NbC [Fm-3m], (111) cleavage, cleavage between adjacent C and Nb planes spaced 1.29 Å apart by DFT-r2SCAN (remark: r2SCAN probably overstates the clean faces' magnetism) => maximum atomic moment m_max at a rigid cleavage opening of 2.6 Å 0.34 μB, maximum atomic moment m_max at a rigid cleavage opening of 3.6 Å 0.36 μB, maximum atomic moment m_max in the large-separation limit of rigid cleavage 0.37 μB
PdFe [P4/mmm], (001) cleavage, L1_0 structure, cleaved between layers 1.86 Å apart into Fe- and Pd-terminated surfaces by DFT-PBEsol => maximum atomic moment m_max at a rigid cleavage opening of 1.4 Å 2.99 μB, maximum atomic moment m_max at a rigid cleavage opening of 1.9 Å 2.99 μB, maximum atomic moment m_max at a rigid cleavage opening of 2.6 Å 2.98 μB, maximum atomic moment m_max at a rigid cleavage opening of 3.6 Å 2.97 μB, maximum atomic moment m_max in the large-separation limit of rigid cleavage 2.97 μB
Ti [P63/mmc], freestanding 0.67-nm-thick (10-11)-oriented thin film, 6 atomic layers, Ti termination top and bottom, bulk-truncated d12 = 0.37 Å by PBEsol on rescaled r²SCAN geometries (remark: functionals differ widely on its moments) => maximum atomic magnetic moment 0.39 μB, minimum atomic magnetic moment m_min (negative when opposite to the largest moment) -0.38 μB, sum of local magnetic moments per 6-atom cell 0.02 μB
Al3V [I4/mmm], (110) cleavage, D0₂₂ structure, non-symmetric cleavage between layers 1.32 Å apart (Al termination vs V,Al termination) by DFT-r2SCAN (remark: r2SCAN probably overstates the clean faces' magnetism) => maximum atomic moment m_max at a rigid cleavage opening of 3.6 Å 2.09 μB, maximum atomic moment m_max in the large-separation limit of rigid cleavage 2.08 μB
Rh [Fm-3m], decohesion at a (111) layer of osmium atoms substituting for rhodium, Os areal density 4.0 nm⁻², i.e. 1 per 4 in-plane primitive cells, uncharged cell, interlayer spacing 2.19 Å at the cut by DFT-r2SCAN (remark: r2SCAN probably overstates the clean faces' magnetism) => maximum atomic moment m_max at a rigid cleavage opening of 2.2 Å 0.43 μB, maximum atomic moment m_max in the large-separation limit of rigid cleavage 0.41 μB